Crystal; Symmetry; Case; Functional; Remark; Surface energy σ [J/m²]
ZrTi4Co (101); P4/mmm; 11.4 Å film; r2SCAN; -; 2.1
Zr3Te (110); P4/mmm; 7.8 Å film; r2SCAN; -; 1.3
Pb5Se2Te3; I4/mmm; (100) surface, 8.9 Å film; HSE06; doubtful: it includes the strain energy of another functional's geometry; 0.2
Ti3Ir2Ge3 (10-10); P-62m; 6.1 Å film; r2SCAN+SOC; -; 2.1
ScCr6Ge6 (10-11); P6/mmm; 3.8 Å film; BEEF-vdW; doubtful: it includes the strain energy of another functional's geometry; 1.5
CsRbHOCl (010); Cm; 12.9 Å film; PBEsol; -; 0.3
Hf5Zn3; P4/mmm; (110) surface, 9.0 Å film; HSE06; doubtful: it includes the strain energy of another functional's geometry; 2.0
zinc metatitanate (ZnTiO3); Cmc2_1; (010) facet, 13.7 Å film; MACE-MPA-0 (machine-learned potential); -; 0.4
CoNi2Sn4 (110); C2/m; 7.6 Å film; WC; doubtful: it includes the strain energy of another functional's geometry; 1.4
Hf2PdAu3; P4mm; (110) surface, 7.4 Å film; HSE06; doubtful: it includes the strain energy of another functional's geometry; 1.5
MgCdSeTe (010); Cc; 13.2 Å film; HSE06; -; 0.3
Ta7Mo (100); I4/mmm; 6.9 Å film; EAM (force field); -; 2.0
Ti2WB2 (100); P4/mbm; 9.0 Å film; PET-OMat-S (machine-learned potential); -; 3.3
GaAl4P4As (010); Cm; 3.9 Å film; r2SCAN; -; 0.8
Tl2CdGeS4 (001); I-42m; 6.5 Å film; LDA; doubtful: it includes the strain energy of another functional's geometry; 1.0
Sc5ZrRu6 (001); Immm; 20.2 Å film; PET-OMAD-S (machine-learned potential); -; 2.0
In4PAs3 (100); Pmn2_1; 10.7 Å film; PET-MAD-S 1.6+D3(BJ) (machine-learned potential); -; 0.7
NiCu2Al (100); I4/mmm; 7.0 Å film; AM05; doubtful: it includes the strain energy of another functional's geometry; 2.3
MoPAs (010); Cmc2_1; 11.5 Å film; PBEsol; -; 1.2
AuSn3Sb (001); P2_1/c; 12.0 Å film; HISS; doubtful: it includes the strain energy of another functional's geometry; 0.4
bismuth sulfide (Bi2S3); R-3c; (0001) facet, 6.2 Å film; PBEsol; -; 0.4
LaRhGeO (100); P4/nmm; 8.2 Å film; PBEsol; -; 1.4
Co4Pt5Ni4 (101); I4/m; 10.2 Å film; MACE-MPA-0 (machine-learned potential); -; 2.3
Sc4AsTe3 (100); I4/mmm; 14.2 Å film; HSE06; doubtful: it includes the strain energy of another functional's geometry; 0.4